Q: What does r²SCAN give for neutral Oᵢ in ZrMnZn₄ in #216 (24-atom cell)?
A: The largest shift of a host atom is 0.383 Å.

Q: What does PBEsol give for neutral Oᵢ in La₂CoCuO₆ in #148 (40-atom cell)?
A: The largest shift of a host atom is 0.630 Å.

Task: estimate the r²SCAN result for neutral Vac_{P} (next to 2 B) in AlB₂P₂As in #36 (72-atom cell).
Answer: largest shift of a host atom 0.443 Å

Q: What does r²SCAN give for a neutral O interstitial in CsRbHOCl in Cm (30-atom cell)?
A: The largest shift of a host atom is 1.224 Å.

Q: What does r²SCAN give for neutral Fᵢ in Rb₂OsF₂Cl₄ in #12 (36-atom cell)?
A: The largest shift of a host atom is 1.422 Å.

Task: estimate the PBEsol result for neutral Bᵢ in CrSn₄Se₈ in #166 (26-atom cell).
Answer: largest shift of a host atom 0.963 Å

Task: estimate the HSE06 result for neutral Teᵢ in ordered Cd₀.₂₅Hg₀.₅Zn₀.₂₅Te in #115 (32-atom cell).
Answer: largest shift of a host atom 1.437 Å

Task: estimate the r²SCAN result for neutral Vac_{Sc} (8-fold site) in Sc₄BiAs₂ in #11 (28-atom cell).
Answer: largest shift of a host atom 0.187 Å

Task: estimate the r²SCAN result for a neutral Sc interstitial in Sc3ZnAl3Ge2 in P31m (27-atom cell).
Answer: largest shift of a host atom 2.906 Å

Q: What does r²SCAN give for neutral Nᵢ in V₂Pd in #227 (24-atom cell)?
A: The largest shift of a host atom is 0.734 Å.

Task: estimate the HSE06 result for neutral Nᵢ in Hf₃N₂O₃ in #36 (32-atom cell).
Answer: largest shift of a host atom 0.658 Å

Task: estimate the r2SCAN+rVV10 result for a neutral V interstitial in Mo3VTe8 in Pmm2 (24-atom cell) (remark: doubtful: the result may have an error that comes from the set-up or the analysis).
Answer: largest shift of a host atom 1.904 Å

Q: What does r²SCAN give for neutral Nᵢ in Sc₈CN₃S₃ in #166 (30-atom cell)?
A: The largest shift of a host atom is 0.188 Å.

Task: estimate the r²SCAN result for neutral Vac_{O} in N-phase sodium metaniobate (40-atom cell) (remark: doubtful: the cells may differ in a second way, such as a distortion that only some of them made, so their differences needn't come from the stated change).
Answer: largest shift of a host atom 0.700 Å

Task: estimate the r²SCAN result for neutral Vac_{O} (site 3 of 6) in ordered Hf₀.₇₅Zr₀.₂₅O₂ in #25 (24-atom cell).
Answer: largest shift of a host atom 0.095 Å

Task: estimate the r²SCAN result for neutral Srᵢ in SrLaAs₂O₈ in #82 (24-atom cell).
Answer: largest shift of a host atom 0.452 Å

Q: What does PBEsol give for neutral Hᵢ in Sn₈Si₇C in #8 (48-atom cell)?
A: The largest shift of a host atom is 1.861 Å.

Task: estimate the r²SCAN result for a neutral I vacancy in Cs3Au2I in P4/mmm (24-atom cell).
Answer: largest shift of a host atom 0.187 Å

Task: estimate the r²SCAN result for neutral Hᵢ in dihafnium nitride (Hf₂N) in #58 (24-atom cell).
Answer: largest shift of a host atom 0.042 Å

Task: estimate the r2SCAN+rVV10 result for a neutral Se interstitial in W2Se3Te in Pmm2 (24-atom cell).
Answer: largest shift of a host atom 1.980 Å

Q: What does HSE06 give for neutral Vac_{O} in Ba₂CdTeO₆ in #148 (30-atom cell)?
A: The largest shift of a host atom is 0.275 Å.

Q: What does r²SCAN give for a neutral N interstitial in TiPt6In in P4/mmm (32-atom cell)?
A: The largest shift of a host atom is 0.187 Å.

Q: What does PBEsol give for neutral Inᵢ in In₇Sn₂ in #162 (27-atom cell)?
A: The largest shift of a host atom is 1.076 Å.

Q: What does r²SCAN give for neutral Pd_{Pt} (next to 4 Pd and 8 Pt) in Pt₆PdNi in #123 (32-atom cell) (remark: doubtful: the cells may be in different spin or electronic states, so their differences needn't come from the stated change)?
A: The largest shift of a host atom is 0.021 Å.

Task: estimate the r²SCAN result for neutral Oᵢ in HfNiZn₁₁ in #2 (26-atom cell).
Answer: largest shift of a host atom 0.501 Å

Task: estimate the r²SCAN result for neutral Csᵢ in Cs₂TaOCl₅ in #107 (36-atom cell).
Answer: largest shift of a host atom 1.669 Å

Q: What does r²SCAN give for neutral Al_{Mg} (next to 2 Cu and 10 Mg) in Mg₁₄CuAl in #187 (48-atom cell) (remark: doubtful: a reported test of magnetic order or of stability may not show what is said of it)?
A: The largest shift of a host atom is 0.697 Å.

Q: What does r²SCAN give for neutral Hᵢ in Nb₅SiAs₂ in #15 (32-atom cell)?
A: The largest shift of a host atom is 0.107 Å.

Q: What does PBEsol give for neutral Vac_{Mn} (14-fold site) in TiMn₁₂ in #12 (26-atom cell)?
A: The largest shift of a host atom is 0.088 Å.

Task: estimate the HSE06 result for neutral Pᵢ in alpha-SrGeP₂O₈ (48-atom cell).
Answer: largest shift of a host atom 1.301 Å

Q: What does r²SCAN give for neutral Arᵢ in MgZnGa in #12 (24-atom cell)?
A: The largest shift of a host atom is 1.187 Å.

Task: estimate the r²SCAN result for neutral Hᵢ in Mg₇In₂ in #162 (27-atom cell).
Answer: largest shift of a host atom 0.080 Å